Simulation summary

We ran PET-MAD (a learned potential) on a 3-fold supercell of the second variant of the (10-13) grain boundary in ruthenium with the atom at its most crowded site removed and found that its segregation energy normalized by the number of defects is -0.819 eV, its grain boundary energy is 1.26 J/m² and its excess volume per unit area is 0.205 Å.
When a Σ3(111) grain boundary in Cu, second form, with its roomy atom taken out and S for its tight atom, in a 4-fold cell is calculated with PET-MAD (a learned potential), the segregation energy normalized by the number of defects is -0.109 eV, the grain boundary energy is 0.799 J/m² and the excess volume per unit area is 1.03 Å.
We ran PET-MAD (a learned potential) on structure 2 of the Mo Σ11(332) boundary with S occupying interstice 2 and found that its segregation energy normalized by the number of defects is -3.08 eV, its grain boundary energy is 1.41 J/m² and its excess volume per unit area is 0.276 Å.
We ran PET-MAD (a learned potential, grain ang: 12.5, relaxed ang: 8) on the Cu Σ13(134) GB with interstitial C at site 1 and substitutional C at the small-volume site and found that its segregation energy normalized by the number of defects is -1.09 eV, its grain boundary energy is -0.161 J/m² and its excess volume per unit area is 0.527 Å.
When a (20-23) grain boundary in Ru with C in hole 3 is calculated with r2SCAN (VASP, on a learned potential's structure, coarse mesh), the segregation energy normalized by the number of defects is -0.686 eV.
We ran PET-MAD (a learned potential) on the Ru (20-23) grain boundary (structure 2) with substitutional S at both the loose site and the tight site and found that its segregation energy normalized by the number of defects is -0.616 eV, its grain boundary energy is 0.995 J/m² and its excess volume per unit area is 1.02 Å.
When a (10-11) grain boundary in Ru with O in hole 2 is calculated with PET-MAD (a learned potential, grain ang: 18, relaxed ang: 13), the segregation energy normalized by the number of defects is -1.39 eV, the grain boundary energy is -1.30 J/m² and the excess volume per unit area is 0.615 Å.